Lu4Hf3O12 in P-1 by r2SCAN meta-GGA -> electron density of states mass 2.0 m_e, effective density of conduction states at 300 K 7.1e+19 per cm³, distance to the next conduction band 0.31 eV, hole mass 6.2 m_e, hole density of states mass 13 m_e, effective density of valence states at 300 K 1.2e+21 per cm³
monoclinic BaSbP in P2_1/m, monoclinic by r²SCAN+rVV10 -> resistivity times mean free path along worst axis 368 ×10⁻¹⁶ Ω m²